DFT results

When a (001)-oriented surface of beta-tin difluoride (F termination above Sn, from the bulk band edges) is calculated with r2SCAN, the VBM depth below vacuum is 5.9 eV. We ran r²SCAN+rVV10 on Ba3InN (P-1) and found that its nearest-neighbour Ba–N distance is 2.48 Å and its minimum In–In interatomic distance is 2.90 Å. We ran r²SCAN with HSE06 band edges on nitrogen-site sulfur in Hf₂ON₂ (I4/mmm) and found that its number of unpaired spins in charge state +1 is 0.00, its number of unpaired spins in charge state 0 is 1 and its number of unpaired spins in charge state -1 is 0.00. We ran r2SCAN on a defect pair of zirconium-site strontium and zirconium-site gallium in monoclinic zirconium(IV) oxide (remark: the host may rearrange around Ga_Zr–Sr_Zr(-1); the host may rearrange around Sr_Zr(0)) and found that its association energy (positive if bound) for Ga_Zr⁻ + Sr_Zr⁰ → (Ga_Zr–Sr_Zr)⁻ is 1.43 eV.